Simulation summary

The (100) surface of La2MnO4 in P42/ncm was studied in r²SCAN (remark: on (100), next to Mn and O, at a higher saddle than the lowest, with the bond at 0.97 Å), where its transition-state energy for splitting H2 in r2SCAN equals 0.42 eV.